First-principles data

Within r²SCAN with HSE06 band edges, the CdMg–amorphous HfO2 interface (remark: a learned potential made the glass; doubtful) is found to have a hole Schottky barrier of 4.61 eV.

the Ti3V–amorphous ZrO2 interface was studied in r²SCAN with HSE06 band edges (remark: a learned potential made the glass; doubtful), where its hole Schottky barrier equals 4.17 eV.

Within r²SCAN with HSE06 band edges, the Ti3Pt–amorphous Al2O3 interface (remark: a learned potential made the glass; doubtful) is found to have a hole Schottky barrier of 4.56 eV.

the BeTi–amorphous Al2O3 interface was studied in r²SCAN with HSE06 band edges (remark: a learned potential made the glass; doubtful), where its hole Schottky barrier equals 4.64 eV.

Within r²SCAN with HSE06 band edges, the TaSi–amorphous HfO2 interface (remark: a learned potential made the glass; doubtful) is found to have a hole Schottky barrier of 3.86 eV.

Within r²SCAN with HSE06 band edges, Ba3Pt on amorphous HfO2 (remark: a learned potential made the glass; doubtful) is found to have a hole Schottky barrier of 4.64 eV.

the BeNi–amorphous HfO2 interface was studied in r²SCAN with HSE06 band edges (remark: a learned potential made the glass; doubtful), where its hole Schottky barrier equals 3.96 eV.

Within r²SCAN+rVV10 with HSE06 band edges, the B2 SmRh (110)/tetragonal Bi2O2Te (103) contact (remark: this method failed a lab check: a barrier's change between two metals on one substrate; 4f levels left out) is found to have a hole Schottky barrier of 0.384 eV.

the Ti3W–amorphous HfO2 interface was studied in r²SCAN with HSE06 band edges (remark: a learned potential made the glass; doubtful), where its hole Schottky barrier equals 4.28 eV.

Within r²SCAN with HSE06 band edges, the BeTi–amorphous HfSiO4 interface (remark: a learned potential made the glass; doubtful) is found to have a hole Schottky barrier of 4.95 eV.

Within r²SCAN with HSE06 band edges, the Ti3Hf–amorphous HfSiO4 interface (remark: a learned potential made the glass; doubtful) is found to have a hole Schottky barrier of 4.88 eV.

Within r²SCAN with hybrid band edges, amorphous Si2Y2O7 on 4H-SiC (remark: a learned potential made the glass) is found to have a valence band offset (barrier for holes) of 2.73 eV.